First-principles data

Crystal, Case, Method, Remark, Result
amorphous In-Ga-Zn oxide (In:Ga:Zn = 1:1:4), "Ga atom (bonded to 4 O; 3.30 Å from the defect) at an O vacancy holding one H (charge -1; as H on metal; the missing O was bonded to 1 Ga and 2 Zn; nearest metals Zn at 1.6 Å, Zn at 1.7 Å, Zn at 2.1 Å, Zn at 2.2 Å and Zn at 3.3 Å)", HSE06 on r²SCAN geometries, "such values missed their lab check; a learned potential made the glass; it may ionize in a larger cell; metals trap two of the electrons, and in HSE06 such forms are almost never as stable as charge +1; includes a lasting rearrangement of the glass", ⁷¹Ga quadrupolar coupling constant C_Q -7.8 MHz
amorphous Ga-Zn oxide (Ga:Zn = 5:1), "Ga atom (bonded to 4 O; 3.66 Å from the defect) at an O vacancy (charge 0; the missing O was bonded to 2 Ga and 1 Zn; nearest metals Ga at 1.6 Å, Ga at 1.8 Å, Zn at 2.5 Å, Ga at 3.0 Å and Ga at 3.3 Å)", DFT (r2SCAN), such values missed their lab check; a learned potential made the glass, ⁷¹Ga quadrupolar coupling constant C_Q 11.9 MHz; quadrupole asymmetry parameter η 0.49